DFT results

SrMgO₄ in C2, monoclinic; r2SCAN; E_form -1.87 eV per atom
BaRh₃Pb₂ in P6/mmm, hexagonal; PBEsol; E_form -0.22 eV per atom